DFT results

amorphous HfO2 surface bearing 6.7 OH groups per nm², reaction O-[C6H11]* + Ru(EtCp)2 → O-Ru(EtCp)* + [C6H11]EtCp (Ru(EtCp)2 = bis(ethylcyclopentadienyl)ruthenium) at a full inhibitor layer of 3-hexyne (bound by hexyne + H* → C6H11*; 2.5 per nm²), less one molecule per cell,, 1.19 nm² cell by r2SCAN+rVV10 (remark: not checked against measurements; one patch of a glass that a learned potential made) -> transition-state energy (relative to the separated reactants) 2.45 eV, reaction energy (from the separated reactants to the adsorbed products) 1.51 eV, reaction energy (from the separated reactants to the separated products) 2.71 eV
pristine (100) surface of TiN, reaction [C5H7O2]* + Ru(EtCp)(dmpd) → dmpd* + [C5H7O2]Ru(EtCp)* (Ru(EtCp)(dmpd) = (2,4-dimethylpentadienyl)(ethylcyclopentadienyl)ruthenium) at a full inhibitor layer of acetylacetone (enol) (bound by Hacac → C5H7O2* + ½ H2; 3.4 per nm²), less one molecule per cell,, 1.78 nm² cell by optB88-vdW//r2SCAN+rVV10 (remark: not checked against measurements; a structure isn't fully relaxed; from a constrained structure, not a true saddle) -> transition-state energy (relative to the separated reactants) 4.51 eV
amorphous SiO2 surface bearing 4.1 OH groups per nm², reaction O-H* + Ru(EtCp)2 → O-Ru(EtCp)* + EtCpH (Ru(EtCp)2 = bis(ethylcyclopentadienyl)ruthenium) at a full inhibitor layer of dichlorodimethylsilane (bound by SiMe2Cl2 + H* → SiC2H6Cl* + HCl; 2.8 per nm²), less one molecule per cell,, 1.45 nm² cell by rev-vdW-DF2//r2SCAN+rVV10 (remark: not checked against measurements; one patch of a glass that a learned potential made; the slab has a lower form) -> transition-state energy (relative to the separated reactants) 1.66 eV, activation barrier (from the adsorbed state) 2.41 eV, reaction energy (from the separated reactants to the adsorbed products) 1.12 eV, reaction energy (from the separated reactants to the separated products) 1.86 eV
methylated silica glass (SiCOH) with three Si atoms for every two methyl groups (simulation cell Si27C18O45H54), reaction Si-CH3 + CH3OH → Si-OCH3 + CH4 of one molecule with one Si-CH3 bond, at one 1.84 Å bond picked for a low transition state and for a low product, with the attacked Si bonded to 3 O and 1 C, and the leaving C to 3 H and 1 Si at angles of 109°, 112° and 112° to the bond by r2SCAN+rVV10 (remark: barely checked against measurements; the glass is a bond-switching model; probably about 0.2 eV too low, to judge by coupled cluster on molecules) -> transition-state energy (relative to the free gas and the empty glass) 1.39 eV, activation barrier (from the molecule's lowest state beside the bond) 2.00 eV
Ru (0001), bare, reaction HfCl4 → HfCl3* + Cl* at a full inhibitor layer of hexafluoroacetylacetone (enol) (bound by Hhfac → C5HO2F6* + ½ H2; 2.5 per nm²), 1.57 nm² cell by r2SCAN+rVV10 (remark: not checked against measurements; the inhibitors move aside, over an unknown barrier; the top may be a constrained point on the way into the layer) -> transition-state energy (relative to the separated reactants) 0.05 eV, shift of the transition-state energy by the inhibitor (inhibited less uninhibited surface, each at its best site) 2.87 eV
bare Mo(110), reaction [C6H17N2Si]* + Mo(cht)(CO)3 → [C6H17N2Si]Mo(cht)(CO)2* + CO (Mo(cht)(CO)3 = tricarbonyl(cycloheptatriene)molybdenum) at a full inhibitor layer of bis(dimethylamino)dimethylsilane (bound by SiMe2(NMe2)2 → SiC6H17N2* + ½ H2; 2.0 per nm²), 1.54 nm² cell by optB88-vdW//r2SCAN+rVV10 (remark: not checked against measurements; an unconfirmed saddle) -> transition-state energy (relative to the separated reactants) 0.95 eV, activation barrier (from the adsorbed state) 1.79 eV
amorphous Si3N4 surface with 4.3 NH2 nm⁻² and 4.3 NH nm⁻², reaction [C4H7O2]* + Mo(CO)6 → [C4H7O2]Mo(CO)5* + CO at a full inhibitor layer of butanoic acid (bound by nPrCOOH + NH2* → C4H7O2* + NH3; 4.3 per nm²), 1.16 nm² cell by r2SCAN+rVV10 (remark: not checked against measurements; its edge-sharing tetrahedra may be unusually reactive; one patch of a glass that a learned potential made; the slab has a lower form) -> transition-state energy (relative to the separated reactants) 0.88 eV, activation barrier (from the adsorbed state) 1.39 eV, reaction energy (from the separated reactants to the adsorbed products) 0.34 eV, reaction energy (from the separated reactants to the separated products) 0.36 eV
amorphous Al2O3 surface bearing 7.2 OH groups per nm², reaction O-H* + RuCpEt(CO)2 → O-RuEt(CO)2* + CpH (RuCpEt(CO)2 = dicarbonyl(cyclopentadienyl)(ethyl)ruthenium), 1.11 nm² cell by optB88-vdW//r2SCAN+rVV10 (remark: r2SCAN+rVV10 missed its lab check on barriers; a higher saddle may lie on the way; one patch of a glass that a learned potential made; the slab has a lower form) -> transition-state energy (relative to the separated reactants) 0.11 eV
Cu (111), bare, reaction [C8H20NSi]* + HfCl4 → Cl* + [C8H20NSi]HfCl3* at a full inhibitor layer of butyl(dimethylamino)dimethylsilane (bound by SiMe2(nBu)(NMe2) → SiC8H20N* + ½ H2; 1.3 per nm²), 1.48 nm² cell by rev-vdW-DF2//r2SCAN+rVV10 (remark: not checked against measurements) -> transition-state energy (relative to the separated reactants) 0.64 eV, activation barrier (from the adsorbed state) 1.14 eV, reaction energy (from the separated reactants to the adsorbed products) 0.40 eV
W (110), bare, reaction [C4H10O3P]H* + Ru(EtCp)2 → [C4H10O3P]Ru(EtCp)* + EtCpH (Ru(EtCp)2 = bis(ethylcyclopentadienyl)ruthenium) at a full inhibitor layer of butylphosphonic acid (bound by BuPO3H2 → PC4H10O3* + ½ H2; 5.4 per nm²), less one molecule per cell,, 1.48 nm² cell by optB88-vdW//r2SCAN+rVV10 (remark: not checked against measurements; from a constrained structure, not a true saddle; the reference layer relaxed to a lower form) -> transition-state energy (relative to the separated reactants) 5.03 eV, activation barrier (from the adsorbed state) 5.78 eV
organosilicate glass (SiCOH) with CH3/Si = 1/3 (Si30C10O55H30 model), reaction Si-CH3 + HCl → Si-Cl + CH4 of one molecule with one Si-CH3 bond, at one 1.83 Å bond picked as typical, with the attacked Si bonded to 3 O and 1 C, and the leaving C to 3 H and 1 Si at angles of 110°, 110° and 112° to the bond by rev-vdW-DF2 on r2SCAN+rVV10 geometries (remark: barely checked against measurements; the glass is a bond-switching model; probably about 0.2 eV too low, to judge by coupled cluster on molecules) -> transition-state energy (relative to the free gas and the empty glass) 1.73 eV, activation barrier (from the molecule's lowest state beside the bond) 1.78 eV
amorphous TiO2 surface bearing 4.1 OH groups per nm², reaction [C2H3O2]* + Ru(tmm)(CO)3 → [C2H3O2]Ru(tmm)(CO)2* + CO (Ru(tmm)(CO)3 = tricarbonyl(trimethylenemethane)ruthenium) at a full inhibitor layer of acetic acid (bound by AcOH + OH* → C2H3O2* + H2O; 4.1 per nm²), less one molecule per cell,, 1.46 nm² cell by optB88-vdW//r2SCAN+rVV10 (remark: not checked against measurements; an unconfirmed saddle; one patch of a glass that a learned potential made) -> transition-state energy (relative to the separated reactants) 1.00 eV, activation barrier (from the adsorbed state) 1.98 eV
bare NiSi(010) slab cut from the Pnma cell with b as its shortest edge, reaction Ru(tmm)(CO)3 → Ru(tmm)(CO)2* + CO* (Ru(tmm)(CO)3 = tricarbonyl(trimethylenemethane)ruthenium) at a full inhibitor layer of aniline (bound by aniline → C6H6N* + H*; 2.7 per nm²), less one molecule per cell,, 1.13 nm² cell by rev-vdW-DF2//r2SCAN+rVV10 (remark: not checked against measurements; other bonds change too; the slab has a lower form; the top may be a constrained point on the way into the layer) -> transition-state energy (relative to the separated reactants) 0.19 eV, shift of the transition-state energy by the inhibitor (inhibited less uninhibited surface, each at its best site) 1.34 eV
wurtzite CoO(0001) with 5.7 bridging OH per nm² (a model of cobalt's native oxide), reaction Ru(tmm)(CO)3 → Ru(tmm)(CO)2* + CO (Ru(tmm)(CO)3 = tricarbonyl(trimethylenemethane)ruthenium) at a full inhibitor layer of acetylacetone (enol) (bound by Hacac + OH* → C5H7O2* + H2O; 2.8 per nm²), less one molecule per cell,, 1.40 nm² cell by HSE06-D3(BJ)//r2SCAN+rVV10 (remark: not checked against measurements; from a constrained structure, not a true saddle) -> transition-state energy (relative to the separated reactants) 1.36 eV, activation barrier (from the adsorbed state) 2.02 eV, shift of the transition-state energy by the inhibitor (inhibited less uninhibited surface, each at its best site) 0.18 eV
hydroxylated monoclinic ZrO2(-111), with 4.5 bridging OH per nm², reaction MoCl5 → MoCl4* + Cl* at a full inhibitor layer of bis(dimethylamino)dimethylsilane (bound by SiMe2(NMe2)2 + H* → SiC4H12N* + C2H7N; 2.3 per nm²), less one molecule per cell,, 1.33 nm² cell by ωB97M-V//r2SCAN+rVV10 (remark: not checked against measurements; from a constrained structure, not a true saddle) -> transition-state energy (relative to the separated reactants) -2.89 eV, activation barrier (from the adsorbed state) 1.06 eV, shift of the transition-state energy by the inhibitor (inhibited less uninhibited surface, each at its best site) 0.42 eV
a-SiN:H with 20 at.% H (Si44N62H26 model), reaction Si-N + HF → Si-F + H-N of one molecule with one Si-N bond, at one 1.8 Å bond picked as typical, with the attacked Si bonded to 4 N, and the leaving N to 3 Si at angles of 113° and 140° to the bond by rev-vdW-DF2 on r2SCAN+rVV10 geometries (remark: barely checked against measurements; the glass is a bond-switching model; probably about 0.2 eV too low, to judge by coupled cluster on molecules; the attacked bond doesn't fully break; a higher saddle may lie on the way) -> transition-state energy (relative to the free gas and the empty glass) 1.02 eV, activation barrier (from the molecule's lowest state beside the bond) 1.15 eV